Calculated properties

formula	theory	remark	ΔE relative to R3m [meV atom⁻¹]
wurtzite SiC	LAK	doubtful: it includes the strain energy of another functional's geometry	3.70